With binary-encounter-Bethe (BEB) theory on G0W0 levels//ωB97X-D3(BJ), we obtain for gaseous MoCl4(thf)2 (name: tetrachlorobis(tetrahydrofuran)molybdenum) (remark: not checked against measurements) an electron-impact ionisation rate coefficient for Maxwellian electrons at kT = 2 eV of 1.5e-15 m³/s, an electron-impact ionisation rate coefficient for Maxwellian electrons at kT = 3 eV of 1.1e-14 m³/s, an electron-impact ionisation rate coefficient for Maxwellian electrons at kT = 5 eV of 6.9e-14 m³/s and an electron-impact ionisation rate coefficient for Maxwellian electrons at kT = 10 eV of 3.4e-13 m³/s.
Calculations on gaseous ZnMeF (name: fluoro(methyl)zinc) with binary-encounter-Bethe (BEB) theory on G0W0 levels//ωB97X-D3(BJ) (remark: not checked against measurements) yield an electron-impact ionisation rate coefficient for Maxwellian electrons at kT = 2 eV of 7.8e-17 m³/s, an electron-impact ionisation rate coefficient for Maxwellian electrons at kT = 3 eV of 8.4e-16 m³/s, an electron-impact ionisation rate coefficient for Maxwellian electrons at kT = 5 eV of 6.8e-15 m³/s and an electron-impact ionisation rate coefficient for Maxwellian electrons at kT = 10 eV of 4.1e-14 m³/s.
With binary-encounter-Bethe (BEB) theory on G0W0 levels//ωB97X-D3(BJ), we obtain for gaseous TaHCl (name: chlorohydridotantalum) (remark: not checked against measurements; a ground state's spin is unsure) an electron-impact ionisation rate coefficient for Maxwellian electrons at kT = 2 eV of 8.2e-16 m³/s, an electron-impact ionisation rate coefficient for Maxwellian electrons at kT = 3 eV of 4.7e-15 m³/s, an electron-impact ionisation rate coefficient for Maxwellian electrons at kT = 5 eV of 2.3e-14 m³/s and an electron-impact ionisation rate coefficient for Maxwellian electrons at kT = 10 eV of 9.4e-14 m³/s.
Calculations on gaseous NbF4 (name: niobium tetrafluoride) with binary-encounter-Bethe (BEB) theory on G0W0 levels//ωB97X-D3(BJ) (remark: not checked against measurements) yield an electron-impact ionisation rate coefficient for Maxwellian electrons at kT = 2 eV of 9.2e-17 m³/s, an electron-impact ionisation rate coefficient for Maxwellian electrons at kT = 3 eV of 7.8e-16 m³/s, an electron-impact ionisation rate coefficient for Maxwellian electrons at kT = 5 eV of 6.2e-15 m³/s and an electron-impact ionisation rate coefficient for Maxwellian electrons at kT = 10 eV of 4.1e-14 m³/s.
Calculations on gaseous GaO2 (name: gallium dioxide) with binary-encounter-Bethe (BEB) theory on Hartree-Fock orbitals with an ωB97M-V threshold (remark: not checked against measurements) yield an electron-impact ionisation rate coefficient for Maxwellian electrons at kT = 2 eV of 1.2e-16 m³/s, an electron-impact ionisation rate coefficient for Maxwellian electrons at kT = 3 eV of 9.9e-16 m³/s and an electron-impact ionisation rate coefficient for Maxwellian electrons at kT = 5 eV of 6.6e-15 m³/s.
Calculations on gaseous InMe2(iPr-amd) (name: (N,N'-diisopropylacetamidinato)dimethylindium) with binary-encounter-Bethe (BEB) theory on Hartree-Fock orbitals with an ωB97M-V threshold (remark: not checked against measurements) yield an electron-impact ionisation rate coefficient for Maxwellian electrons at kT = 2 eV of 1e-15 m³/s, an electron-impact ionisation rate coefficient for Maxwellian electrons at kT = 3 eV of 6.9e-15 m³/s, an electron-impact ionisation rate coefficient for Maxwellian electrons at kT = 5 eV of 4.3e-14 m³/s and an electron-impact ionisation rate coefficient for Maxwellian electrons at kT = 10 eV of 2.2e-13 m³/s.
Calculations on gaseous Ir(PF3) (name: (trifluorophosphine)iridium) with binary-encounter-Bethe (BEB) theory on G0W0 levels//ωB97X-D3(BJ) (remark: not checked against measurements) yield an electron-impact ionisation rate coefficient for Maxwellian electrons at kT = 2 eV of 7.2e-16 m³/s, an electron-impact ionisation rate coefficient for Maxwellian electrons at kT = 3 eV of 4.4e-15 m³/s, an electron-impact ionisation rate coefficient for Maxwellian electrons at kT = 5 eV of 2.3e-14 m³/s and an electron-impact ionisation rate coefficient for Maxwellian electrons at kT = 10 eV of 1e-13 m³/s.
With binary-encounter-Bethe (BEB) theory on G0W0 levels//ωB97X-D3(BJ), we obtain for gaseous PdH2 (name: palladium dihydride) (remark: not checked against measurements; a species has a lower, rearranged form) an electron-impact ionisation rate coefficient for Maxwellian electrons at kT = 2 eV of 2.8e-16 m³/s, an electron-impact ionisation rate coefficient for Maxwellian electrons at kT = 3 eV of 2.1e-15 m³/s, an electron-impact ionisation rate coefficient for Maxwellian electrons at kT = 5 eV of 1.2e-14 m³/s and an electron-impact ionisation rate coefficient for Maxwellian electrons at kT = 10 eV of 5.6e-14 m³/s.
With binary-encounter-Bethe (BEB) theory on G0W0 levels//ωB97X-D3(BJ), we obtain for gaseous Mo(MeCp)(CO)2(NO) (name: dicarbonyl(methylcyclopentadienyl)(nitrosyl)molybdenum) (remark: not checked against measurements) an electron-impact ionisation rate coefficient for Maxwellian electrons at kT = 2 eV of 1.3e-15 m³/s, an electron-impact ionisation rate coefficient for Maxwellian electrons at kT = 3 eV of 8.1e-15 m³/s, an electron-impact ionisation rate coefficient for Maxwellian electrons at kT = 5 eV of 4.4e-14 m³/s and an electron-impact ionisation rate coefficient for Maxwellian electrons at kT = 10 eV of 2.1e-13 m³/s.
With binary-encounter-Bethe (BEB) theory on G0W0 levels//ωB97X-D3(BJ), we obtain for gaseous AlBr2I (name: dibromoiodoaluminium) (remark: not checked against measurements) an electron-impact ionisation rate coefficient for Maxwellian electrons at kT = 2 eV of 5.5e-16 m³/s, an electron-impact ionisation rate coefficient for Maxwellian electrons at kT = 3 eV of 4.6e-15 m³/s, an electron-impact ionisation rate coefficient for Maxwellian electrons at kT = 5 eV of 2.9e-14 m³/s and an electron-impact ionisation rate coefficient for Maxwellian electrons at kT = 10 eV of 1.4e-13 m³/s.
With binary-encounter-Bethe (BEB) theory on G0W0 levels//ωB97X-D3(BJ), we obtain for gaseous Mo(PhEt)(CO)2 (name: dicarbonyl(ethylbenzene)molybdenum) (remark: not checked against measurements) an electron-impact ionisation rate coefficient for Maxwellian electrons at kT = 2 eV of 2.6e-15 m³/s, an electron-impact ionisation rate coefficient for Maxwellian electrons at kT = 3 eV of 1.3e-14 m³/s, an electron-impact ionisation rate coefficient for Maxwellian electrons at kT = 5 eV of 6e-14 m³/s and an electron-impact ionisation rate coefficient for Maxwellian electrons at kT = 10 eV of 2.6e-13 m³/s.
With binary-encounter-Bethe (BEB) theory on G0W0 levels//ωB97X-D3(BJ), we obtain for gaseous VH (name: vanadium monohydride) (remark: not checked against measurements) an electron-impact ionisation rate coefficient for Maxwellian electrons at kT = 2 eV of 8.2e-16 m³/s, an electron-impact ionisation rate coefficient for Maxwellian electrons at kT = 3 eV of 4.1e-15 m³/s, an electron-impact ionisation rate coefficient for Maxwellian electrons at kT = 5 eV of 1.7e-14 m³/s and an electron-impact ionisation rate coefficient for Maxwellian electrons at kT = 10 eV of 6e-14 m³/s.